DFT results

When the (110) facet of CrMo2 (I4/mmm, tetragonal) (10.9 Å thick) is calculated with rVV10 (remark: doubtful), the vacuum work function is 4.8 eV.
We ran DFT (PBE) on the (100) facet of FeMn2Ge (Ama2, orthorhombic) (4.2 Å thick) and found that its vacuum work function is 4.5 eV.
We ran PBE+D3(BJ) on the (11-20) facet of Mg2Sb3 (P-3m1, trigonal) (9.6 Å thick) and found that its vacuum work function is 4.1 eV.
We ran DFT (PBE) on the (100) surface of marcasite-type RuAs2 (Pnnm) (5.5 Å film) and found that its vacuum work function is 4.7 eV.
We ran r2SCAN+rVV10 on an isolated sheet of WSTe (Pm, monoclinic) (number of layers: 2) (remark: doubtful) and found that its vacuum work function is 4.1 eV.
When the (110) facet of AlInCu (Fmmm, orthorhombic) (4.4 Å thick) is calculated with DFT (PBE), the vacuum work function is 4.1 eV.
We ran DFT-LDA on the (100) surface of Cu2Sb-type MnAlGe (P4/nmm) (9.6 Å film) and found that its vacuum work function is 4.6 eV.
When the (010) facet of Pt2Mo-type Ni2V (Immm, orthorhombic) (3.6 Å thick) is calculated with DFT (PBE), the vacuum work function is 4.7 eV.
When a sheet of Pb3Si2C3 (P3m1) (2 layers) is calculated with DFT (r2SCAN) (remark: doubtful), the vacuum work function is 4.0 eV.
We ran DFT (PBE) on the (11-20) facet of iron palladium (FePd) (R-3m, rhombohedral) (9.5 Å thick) and found that its vacuum work function is 4.4 eV.
When the (110) facet of ordered Hf0.5Zr0.5C (P4/mmm, tetragonal) (4.7 Å thick) is calculated with DFT-LDA (remark: doubtful), the vacuum work function is 3.5 eV.
We ran DFT-LDA on the (010) facet of NiCoGe2 (Pmc21, orthorhombic) (17.9 Å thick) and found that its vacuum work function is 4.5 eV.
When the (001) surface of FeSi-type OsSi (P213) (9.6 Å film) is calculated with DFT (PBE), the vacuum work function is 4.9 eV.
We ran DFT (r2SCAN) on the (100) facet of molybdenum diphosphide (MoP2) (C2/m, monoclinic) (11.1 Å thick) and found that its vacuum work function is 4.7 eV.
When the (10-10) surface of MgScPtSi (P63mc) (11.2 Å film) is calculated with PW91, the vacuum work function is 3.3 eV.
When the (0001) facet of iron(III) oxide (Fe2O3) (R-3c, rhombohedral) (8.9 Å thick) is calculated with DFT-LDA, the vacuum work function is 4.1 eV. Experimentally, it has a work function of 5.4 eV (α, single crystal, (0001) face, polished and annealed).
We ran vdW-DF2 on the (100) facet of WGeSi (Cmmm, orthorhombic) (7.0 Å thick) and found that its vacuum work function is 4.4 eV.
We ran DFT (PBE) on the (100) surface of rutile VO2 (P42/mnm) (6.9 Å film) and found that its vacuum work function is 5.8 eV. As measured, VO2 (P21/c) has a work function of 4.81 eV.
We ran DFT (PBE) on the (0001) facet of D024 Pd3Hf (P63/mmc, hexagonal) (11.6 Å thick) and found that its vacuum work function is 4.9 eV.
When the (100) facet of TaSiAs (P4/nmm, tetragonal) (3.5 Å thick) is calculated with DFT-LDA, the vacuum work function is 5.0 eV.
We ran DFT (PBEsol) on Cl substituting for Se in a sheet of MoSSe (12.5% Cl) (remark: doubtful) and found that its vacuum work function is 4.0 eV.
When the (10-10) facet of Nb5TaN6 (P-62m, hexagonal) (13.3 Å thick) is calculated with DFT (r2SCAN), the vacuum work function is 4.1 eV.
We ran DFT (PBEsol) on a thin film exposing the (110) face of WNi (t ≈ 9 Å, outermost W atoms replaced with Ru) and found that its vacuum work function is 4.8 eV.
When the (10-10) facet of zirconium mononitride (ZrN) (P63/mmc, hexagonal) (5.5 Å thick) is calculated with DFT (PBE), the vacuum work function is 3.5 eV. When ZrN (Fm-3m) is measured, the work function is 3.9 eV.